DFT results

At the GGA-PBE level, a chlorine substitutional on oxygen (site 1 of 6) in Zn5MgO6 (space group P3m1) (substitution level 1/24) shows an energy of substitution of 3.11 eV.

At the DFT-LDA level, W substituting for Ir in IrO2 (space group P42/mnm) (1 in 8) (remark: doubtful: it includes the strain energy of another functional's geometry) shows an energy of substitution of -3.27 eV.

According to r²SCAN+rVV10, hcp Ag (remark: doubtful: the k-mesh, or the interpolation on it, may be too coarse) has a near-Fermi-level density of states (DOS, window half-width ≈ 0.4 eV) of 0.269 states/eV per atom.

At the GGA-PBE level, Ga3PAs2(100) (space group Imm2) (film thickness 7.9 Å) shows a calculated direct gap Eg,dir of 1.307 eV.

According to r²SCAN, a free-standing 2D crystal of ordered AlTe0.5Se0.125S0.375 (remark: doubtful: the cell and its end members may not have kept one structure) has a mixing enthalpy ΔH_mix with respect to Al2TeSe and Al2TeS in the same 2D structure of -0.668 meV per atom.

According to r²SCAN, ScAlN2 (space group P4/mmm) has a maximum phonon frequency at Γ (simulation cell) of 654.2 cm^-1 and an energy relative to the composition-weighted average of ScN and AlN in their Fm-3m forms of 221.8 meV per atom.

According to HSE06@PBE, a slab model of the (10-11) surface of NbNaO3 (thickness of about 9 Å, with substitution of the outermost O by Se) has a calculated direct gap Eg,dir of 3.851 eV.

In experiments on MgO (Fm-3m), the ionisation energy is 6.7 eV (MIES). At the HSE03 level, the (110) face of periclase (MgO) (film thickness 4.5 Å) shows an E_vac − E_VBM of 5.28 eV.

According to GGA-PBEsol, a nitrogen substitutional on oxygen (site 3 of 3) in ordered Sn0.75Ge0.25O2 (space group Immm) (substitution level 1/16) has a unit-cell parameter a of 6.278 Å, a b-axis length of 6.634 Å, a cell parameter along the c axis of 6.658 Å, an average bond length at the dopant site (3 nearest neighbors) of 2.060 Å and a ΔV_atom/V_atom of 0.857 %.

At the r²SCAN+rVV10 level, KInS2 (space group R-3m) (remark: doubtful: it includes the strain energy of another functional's geometry) shows an E_form of -1.19 eV per atom.

At the GGA-PBE level, Li8SO3 (space group Pm-3m) shows a ⟨ε∞⟩ of 3.306.

According to GGA-PBEsol, SnPbSTe (space group R3m) has a unit-cell parameter a of 4.302 Å and a cell parameter along the c axis of 20.99 Å.